Computed values

formula	system	theory	remark	surface stress along the cell's 5.08 Å edge (positive if tensile) [N/m]	surface stress perpendicular to the cell's 5.08 Å edge (positive if tensile) [N/m]	magnitude of the shear surface stress along the cell's 5.08 Å edge [N/m]
freestanding (110)-oriented ZrO2 thin film 8 cation layers thick, cut from the ferroelectric orthorhombic Pca2_1 phase	c as the polar axis, uptake of 3 H2O per surface in a 37 Å² cell	r2SCAN+rVV10	not checked against measurements	-0.36	-0.49	0.00